Computed values

- Rb2NbTe2S in P-1, triclinic: r2SCAN+rVV10 average net Bader charge per Rb atom 0.81 e, average net Bader charge per Nb atom 1.44 e, average net Bader charge per Te atom -1.00 e, average net Bader charge per S atom -1.06 e
- C5H8N2S in Cmcm, orthorhombic: r2SCAN+rVV10 shifted to the HSE06 gap long-wavelength index of refraction 1.78, optical dielectric constant 3.17, refractive index at 589 nm 1.83, Δn (long-wavelength limit) 0.347, birefringence at a wavelength of 589 nm 0.398, Abbe number 24
- RbNaCd2Sb2 in P-3m1: HSE06 calculated Eg^dir 0.40 eV, calculated electronic band gap Eg with SOC included 0.14 eV, calculated lowest direct bandgap including spin-orbit interaction 0.17 eV
- Ca3Mg2Fe(CO3)6 in P-1, triclinic: r2SCAN+U shifted to the HSE06 gap n (λ = 589 nm, E at 28° to b) 1.56, n(589 nm) at 13° from the a axis 1.75, refractive index n for 589 nm light polarised at 30° to the c axis 1.76
- KLiPbCl4 in P2_1/m, monoclinic: r2SCAN+rVV10 shifted to the HSE06 gap long-wavelength index of refraction 1.84, optical dielectric constant 3.39, refractive index at 589 nm 1.89, Δn (long-wavelength limit) 0.068, birefringence at a wavelength of 589 nm 0.072, Abbe number 27
- Na2Zn(PO4)(OH) in P2_1/c, monoclinic: r2SCAN+SOC valence-band spin splitting 0.00 meV, α (VB spin splitting) 0.00 eV Å, spin splitting of the conduction band 0.00 meV, conduction-band spin-splitting coefficient α 0.00 eV Å
- Ba3BiFe2O9 in P-3m1: r2SCAN+U plasma frequency 1.50 eV, rms Fermi velocity ⟨v_F²⟩^(1/2) 3.99 ×10⁵ m/s, bulk resistivity × electron mean free path 88.2 ×10⁻¹⁶ Ω m², ħω_p,min 0.19 eV, maximum plasma frequency 1.83 eV, ρ0λ along the best axis 59.1 ×10⁻¹⁶ Ω m²
- TiVMoCo in F-43m, cubic: r2SCAN interband ε2 at 0.5 eV 60, interband ε2 at 0.75 eV 69, interband ε2 at 1 eV 64, interband ε2 at 1.25 eV 49, interband ε2 at 1.5 eV 44, interband ε2 at 2 eV 49